compound; space group; method; lowest Γ-point phonon frequency excluding acoustic modes (imaginary reported as negative) [cm⁻¹]; average electronic part of the relative permittivity; long-wavelength index of refraction (isotropic average); expt.
Li1 O3 Ta1; Amm2, No. 38; GGA-PBE; -151.6; 4.581; 2.140; Li1 O3 Ta1 (R3c): electronic permittivity 4.73 (single crystal, at 500 nm, in the basal plane, square of index near 500 nm, not long-wavelength limit), refractive index 2.175 (single crystal, at 589 nm)